How well do first-principles methods describe Na2NiInF7 (Imma)?

### Net moment
| source | value | notes |
|---|---|---|
| expt. | 0.00245 μB | saturation moment per atom, spontaneous moment, extrapolated to 0 K, magnetisation |
| PBE+U | 0 μB/atom | calculated |
| r2SCAN | 0 μB/atom | calculated |